Calculated properties

With r2SCAN ΔSCF on r2SCAN+rVV10 geometries, we obtain for a surface Ge atom (bonded to 3 Ge, and to In of the adsorbate; 0.1 Å above the adsorbate-free surface's top heavy atom) beside the adsorbed product of the step Ge-H* + InMe3 → Ge-InMe2* + CH4 on Ge(100)-(2×1), with one H on each dimer atom (coverage 0.78 per nm²) (remark: its lab check passed, but had no case like this; a 3p hole stands in for the 3d one; the product may have lower forms) a Ge 3d5/2 binding energy (referenced to the vacuum level of the adsorbate-free surface, calibrated to one measured line) of 33.44 eV, a XPS chemical shift of Ge 3d5/2 from the substrate component of -0.22 eV, a Ge 3d5/2 XPS shift due to initial-state effects, measured from the substrate's own peak of -0.26 eV and a relaxation contribution to the Ge 3d5/2 chemical shift with respect to the substrate peak of 0.04 eV.
With r2SCAN ΔSCF on r2SCAN+rVV10 geometries, we obtain for a Ge atom (bonded to 4 H) of intact adsorbed GeH4 on HfO₂(001) (monoclinic, fluorinated, bridging F: 7.6 nm⁻²) (surface concentration Γ = 0.95 nm⁻²) (remark: its lab check passed, but had no case like this; one of several forms of this termination; the surface is metastable, as it has a lower form; a 3p hole stands in for the 3d one) a Ge 3d5/2 binding energy (referenced to the vacuum level of the adsorbate-free surface, calibrated to one measured line) of 36.60 eV.